With r2SCAN, we obtain for a neutral Pd monovacancy (V<sub>Pd</sub>) (next to 6 Ag and 6 Pd) in tetragonal Pd<sub>5</sub>Ag<sub>4</sub> (I4/mmm) (27-atom cell) a D(E) averaged from about 0.4 eV below to about 0.4 eV above E<sub>F</sub> of 0.616 states/eV per atom.

Calculations on Sb substituting for Se (site 2 of 2) in PtSeTe (C2/m) (1 in 12) with TM yield a D(E) averaged from about 0.4 eV below to about 0.4 eV above E<sub>F</sub> of 0.319 states/eV per atom.

Calculations on Sb substituting for S (Sb<sub>S</sub>) in monoclinic AsS (arsenic monosulfide) (C2/m) (1 in 24) with rVV10 yield a D(E) averaged from about 0.4 eV below to about 0.4 eV above E<sub>F</sub> of 0.121 states/eV per atom.

Calculations on tetragonal ScCo<sub>2</sub>NiC (P4/mmm) with LDA yield a D(E) averaged from about 0.4 eV below to about 0.4 eV above E<sub>F</sub> of 0.684 states/eV per atom.

With LDA, we obtain for tetragonal Zr<sub>5</sub>Te<sub>4</sub> (I4/m) a D(E) averaged from about 0.4 eV below to about 0.4 eV above E<sub>F</sub> of 0.687 states/eV per atom.

With MS-PBEl, we obtain for tetragonal YBiSe (P4/nmm) (remark: doubtful: the k-mesh, or the interpolation on it, may be too coarse) a D(E) averaged from about 0.4 eV below to about 0.4 eV above E<sub>F</sub> of 0.124 states/eV per atom.

With r²SCAN+D3(BJ), we obtain for trigonal VMo<sub>2</sub>TaS<sub>8</sub> (P3m1) (remark: doubtful) a D(E) averaged from about 0.4 eV below to about 0.4 eV above E<sub>F</sub> of 0.234 states/eV per atom and a spin polarization around the Fermi energy of -14.15 %.

With PBEsol, we obtain for O substituting for S (O<sub>S</sub>) in WC-type hafnium monosulfide (1 in 18) a D(E) averaged from about 0.4 eV below to about 0.4 eV above E<sub>F</sub> of 0.116 states/eV per atom.

With r²SCAN+SOC, we obtain for Li substituting for Zn in NbPd5Zn (P4/mmm) (1 in 4) a D(E) averaged from about 0.4 eV below to about 0.4 eV above E<sub>F</sub> of 0.322 states/eV per atom.

Calculations on Pb substituting for W in WP2 (Cmc21) (1 in 12) with HSEsol yield a D(E) averaged from about 0.4 eV below to about 0.4 eV above E<sub>F</sub> of 0.193 states/eV per atom.

With PBEsol, we obtain for a neutral vanadium monovacancy (v<sub>V</sub>) in tetragonal V<sub>2</sub>MoFe (P4/mmm) (32-atom cell) a D(E) averaged from about 0.4 eV below to about 0.4 eV above E<sub>F</sub> of 0.832 states/eV per atom.

Calculations on Br substituting for F (2-fold site) in Rb2TiF5 (P4/mmm) (1 in 20) with LDA yield a D(E) averaged from about 0.4 eV below to about 0.4 eV above E<sub>F</sub> of 0.406 states/eV per atom, a spin polarization around the Fermi energy of 97.43 %, a total spin moment m<sub>s</sub> of the cell of 4 μ_B and a maximum site-projected spin moment of 0.933 μ_B.

Calculations on a neutral Sc monovacancy (V<sub>Sc</sub>) (8-fold site) in rhombohedral Sc<sub>4</sub>AgCu<sub>2</sub>Al (R-3m) (32-atom cell) with PBEsol yield a D(E) averaged from about 0.4 eV below to about 0.4 eV above E<sub>F</sub> of 0.816 states/eV per atom.

Calculations on Al substituting for Sn (Al<sub>Sn</sub>) (site 2 of 2) in monoclinic ZrNbSn<sub>2</sub>S<sub>8</sub> (Pm) (1 in 8) with r²SCAN+D3(BJ) yield a D(E) averaged from about 0.4 eV below to about 0.4 eV above E<sub>F</sub> of 0.192 states/eV per atom.

With LAK, we obtain for monoclinic HfSi (hafnium monosilicide) (C2/c) a D(E) averaged from about 0.4 eV below to about 0.4 eV above E<sub>F</sub> of 0.285 states/eV per atom.

With r2SCAN, we obtain for Sn substituting for vanadium (Sn<sub>V</sub>) in trigonal CV<sub>2</sub> (P-3m1) (8.33% Sn) (remark: doubtful: the average over energy may be far from the value at the Fermi level itself, and can even change the other way) a D(E) averaged from about 0.4 eV below to about 0.4 eV above E<sub>F</sub> of 0.539 states/eV per atom.